TaPt₂ (Immm) | WC | density of states within about 0.4 eV of the Fermi energy 0.523 states/eV per atom
Mg3Y3Ir2Zn (P31m) | DFT (LDA) | density of states within about 0.4 eV of the Fermi energy 0.642 states/eV per atom
La₄As₃Se (P2/c) | r²SCAN+SOC | density of states within about 0.4 eV of the Fermi energy 0.275 states/eV per atom
Ga2Al4N3As3 (P3m1), Te substituting for As (next to 1 Al and 3 Ga), 1 in 9 | DFT (LDA) | density of states within about 0.4 eV of the Fermi energy 0.120 states/eV per atom